Simulation summary

initially clean Rh(111) after adsorption of 12.1 S atoms per nm², reaction 1/2 S2(g) → S(surface), 0.75 nm² supercell
functional: r2SCAN+rVV10
remark: this method missed its lab check; a rebuilt layer, which a real surface needn't reach; r2SCAN+rVV10's magnetism here may be an artefact
mean reaction energy (from zero up to this coverage): -2.25 eV
mean reaction energy (from 8.0 per nm² up to this coverage): -1.32 eV

initially bare ZrN(100), after replacing 9.5 N per nm² by O, reaction N(surface) + 1/2 O2(g) → O(surface) + 1/2 N2(g), 0.84 nm² cell
functional: RPBE//r2SCAN+rVV10
remark: not checked against measurements
mean reaction energy (from zero up to this coverage): -1.67 eV

Ge(100)-(2×1):H (one H per dimer atom) with 6.3 O per nm² adsorbed, reaction H2O(g) → O(surface) + H2(g), 1.28 nm² supercell
functional: RPA@PBEsol//r2SCAN+rVV10
remark: r2SCAN+rVV10 missed its lab check on metals; a rebuilt layer, which a real surface needn't reach
mean reaction energy (from zero up to this coverage): -0.20 eV

initially clean Ag(111) after adsorption of 13.9 S atoms per nm², reaction 1/2 S2(g) → S(surface), 0.86 nm² supercell
functional: RPBE//r2SCAN+rVV10
remark: r2SCAN+rVV10 missed its lab check; a rebuilt layer, which a real surface needn't reach
mean reaction energy (from zero up to this coverage): -0.57 eV
mean reaction energy (from 10.4 per nm² up to this coverage): -0.24 eV

initially bare rutile TiO2(110), after replacing 3.5 O per nm² by S, reaction O(surface) + H2S(g) → S(surface) + H2O(g), 1.15 nm² supercell
functional: rev-vdW-DF2//r2SCAN+rVV10
remark: not checked against measurements; sensitive to the slab's thickness
mean reaction energy (from zero up to this coverage): 0.58 eV
mean reaction energy (from 2.6 per nm² up to this coverage): 0.49 eV

rearranged clean β-Si₃N₄(0001) + 9.3 Cl(ads) per nm², reaction 1/2 Cl2(g) → Cl(surface), 1.50 nm² supercell
functional: r2SCAN+rVV10
remark: not checked against measurements; a rebuilt layer, which a real surface needn't reach; its edge-sharing tetrahedra may be unusually reactive
mean reaction energy (from zero up to this coverage): -1.77 eV
mean reaction energy (from 5.3 per nm² up to this coverage): -0.89 eV

O-precovered W(110) (θ_O = 0.5 ML, 2×1, threefold hollows) after Cl adsorption to a coverage of 14.2 nm⁻², reaction Cl(g) → Cl(surface), 1.13 nm² supercell
functional: rev-vdW-DF2//r2SCAN+rVV10
remark: r2SCAN+rVV10 missed its lab check; a rebuilt layer, which a real surface needn't reach
mean reaction energy (from zero up to this coverage): -2.82 eV

initially clean Pd(111) after adsorption of 5.1 Br atoms per nm², reaction 1/2 Br2(g) → Br(surface), 0.79 nm² supercell
functional: RPBE//r2SCAN+rVV10
remark: r2SCAN+rVV10 missed its lab check; its electronic state is in doubt; r2SCAN+rVV10's magnetism here may be an artefact
mean reaction energy (from zero up to this coverage): -1.21 eV
mean reaction energy (from 3.8 per nm² up to this coverage): -1.05 eV